Computed values

mBEEF predicts that Y2Ni2Al in Immm (remark: doubtful: it includes the strain energy of another functional's geometry) has a formation energy from the elements of -0.57 eV/atom.
r2SCAN meta-GGA gives BaVAsO6 in P312 a formation energy from the elements of -2.36 eV/atom.
DFT-LDA gives TaNb2MoS8 in Pmm2 (remark: doubtful: it includes the strain energy of another functional's geometry) a formation energy from the elements of -1.19 eV/atom.
SevenNet-l3i5 (machine-learned potential) predicts that CuNi3Au3In3 in P3m1 has a formation energy from the elements of -0.08 eV/atom.